First-principles data

Task: estimate the HSE06 result for the (110) face of Rb<sub>2</sub>Te<sub>5</sub> (rubidium telluride) (C2/m) (thickness t = 20.2 Å).
Answer: theoretical direct band gap 1.460 eV